## CaF$_6$Ni (space group No. 148)
PBEsol+U results
volume per atom: 13.0 Å3/atom